Computed values

[WC] LiPtCdGa (space group F-43m): density of states within about 0.2 eV of the Fermi energy = 0.291 states/eV per atom, avg. Fermi velocity vF = 10.91 10⁵ m/s
[r2SCAN] MoCrC2Se2 (space group No. 10): density of states within about 0.2 eV of the Fermi energy = 0.435 states/eV per atom
[rSCAN] rock-salt columbium carbide (space group No. 225): density of states within about 0.2 eV of the Fermi energy = 0.361 states/eV per atom, avg. Fermi velocity vF = 8.279 10⁵ m/s
[PBEsol] Ti2TaHfSi4 (space group No. 47): density of states within about 0.2 eV of the Fermi energy = 0.546 states/eV per atom
[optB88-vdW] Mn3FeSi4 (space group No. 146): density of states within about 0.2 eV of the Fermi energy = 0.757 states/eV per atom, spin polarisation in the vicinity of the Fermi level = -44.66 %, maximum site-projected spin moment = 0.779 μB
[PBE] HfMoC2 (space group No. 166): density of states within about 0.2 eV of the Fermi energy = 0.321 states/eV per atom, avg. Fermi velocity vF = 5.054 10⁵ m/s
[PBEsol] ZrVC2 (space group R-3m): density of states within about 0.2 eV of the Fermi energy = 0.439 states/eV per atom, avg. Fermi velocity vF = 4.037 10⁵ m/s
[PBE] GeNbCSn (space group Pmm2): density of states within about 0.2 eV of the Fermi energy = 0.591 states/eV per atom, avg. Fermi velocity vF = 4.222 10⁵ m/s
[PBEsol] Ta2Nb3C5 (space group No. 71), +1.5% uniaxial strain along [100], other dimensions held: density of states within about 0.2 eV of the Fermi energy = 0.348 states/eV per atom, E(ε) − E(0) = 4.652 meV/atom, applied uniaxial stress (σ > 0 for tension) = 9.049 GPa
[r2SCAN] WC-type NbN (space group P-6m2), at 6 GPa: density of states within about 0.2 eV of the Fermi energy = 0.087 states/eV per atom
[r2SCAN] Nb3Mo3C4 (space group No. 99), +1.6% biaxial strain in the (001) plane: density of states within about 0.2 eV of the Fermi energy = 0.458 states/eV per atom, E(ε) − E(0) = 10.62 meV/atom, average in-plane normal stress (+ tensile, − compressive) = 8.472 GPa
[revPBE] Mo6SiAs (space group Pm-3): density of states within about 0.2 eV of the Fermi energy = 0.511 states/eV per atom
[revPBE] AgInSn (space group Cm): density of states within about 0.2 eV of the Fermi energy = 0.431 states/eV per atom
[revPBE] HfZrSe2Te2, nanosheet (remark: doubtful): density of states within about 0.2 eV of the Fermi energy = 0.172 states/eV per atom
[r2SCAN] CaPd2 (space group No. 227), on the lattice of BaPd2: density of states within about 0.2 eV of the Fermi energy = 0.494 states/eV per atom
[r2SCAN] Ga3Te2S (space group No. 164) (remark: doubtful): density of states within about 0.2 eV of the Fermi energy = 0.404 states/eV per atom
[PBEsol] inverse perovskite La3InN, -3% biaxial strain in the (001) plane, other dimensions held: density of states within about 0.2 eV of the Fermi energy = 0.498 states/eV per atom, E(ε) − E(0) = 28.86 meV/atom, average in-plane normal stress (+ tensile, − compressive) = -6.289 GPa
[PBE] HfZrTiN3 (space group No. 156), +2% uniaxial strain along [0001]: density of states within about 0.2 eV of the Fermi energy = 0.345 states/eV per atom
[PBE] Sc3GaC (space group No. 221), on the lattice of Sc3SnC (remark: doubtful): density of states within about 0.2 eV of the Fermi energy = 0.162 states/eV per atom
[PBEsol] WMoGe2Si2 (space group No. 12), -0.75% biaxial strain in the (010) plane: density of states within about 0.2 eV of the Fermi energy = 0.127 states/eV per atom, E(ε) − E(0) = 2.359 meV/atom, average in-plane normal stress (+ tensile, − compressive) = -3.578 GPa
[PBE] VTiCN (space group No. 123), +3.6% shear strain between [001] and [110]: density of states within about 0.2 eV of the Fermi energy = 0.562 states/eV per atom, avg. Fermi velocity vF = 4.648 10⁵ m/s, E(ε) − E(0) = 7.391 meV/atom, shearing stress = 6.938 GPa
[PBEsol] Ru3Pt (space group No. 221): density of states within about 0.2 eV of the Fermi energy = 0.987 states/eV per atom, avg. Fermi velocity vF = 6.135 10⁵ m/s, Hill shear modulus = 210.4 GPa, E_VRH = 522.3 GPa, elastic constant C11 = 547.3 GPa, elastic constant C12 = 231.0 GPa
[WC] TaAl (space group No. 123): density of states within about 0.2 eV of the Fermi energy = 0.376 states/eV per atom, avg. Fermi velocity vF = 5.631 10⁵ m/s
[r2SCAN] Nb4ZrN5 (space group No. 166): density of states within about 0.2 eV of the Fermi energy = 0.450 states/eV per atom